Task: estimate the r²SCAN result for La2Pd3Al9 (C2/c).
Answer: mean Bader atomic volume of lanthanum 22.0 Å³, mean Bader atomic volume of palladium 29.4 Å³ and mean Bader atomic volume of aluminum 13.3 Å³

Q: What does r²SCAN give for Mg2Tl (P-62m)?
A: The bare intraband plasma frequency ħω_p is 5.28 eV, the lowest bare plasma energy over all polarisations is 4.21 eV, the lowest plasmon energy is 10.90 eV, the plasmonic quality factor −ε1/ε2 at 633 nm is 0.60, the solar absorptance of an opaque sample is 26 % and the visible transmittance T_vis at a film thickness of 10 nm is 11 %.

Q: What does r²SCAN give for Ni5Al (Cmmm)?
A: The compression modulus is 205 GPa.

Q: What does r²SCAN give for PtCu (P4/mmm)?
A: The formation energy from the elements is -0.15 eV/atom.